Calculated properties

We ran DFT (r2SCAN) on Tl2PdF4 (P4/mmm) and found that its area-averaged γ of the equilibrium crystal shape (ECS) is 0.11 J m-2, its dominant facet family's share of the equilibrium crystal shape (ECS) area is 51 %, its Wulff shape flatness is 1, its equilibrium crystal shape (ECS) elongation is 1.14, its sphericity of the equilibrium crystal shape is 0.89 and its E_form (5 nm NP) is -1.699 eV atom⁻¹.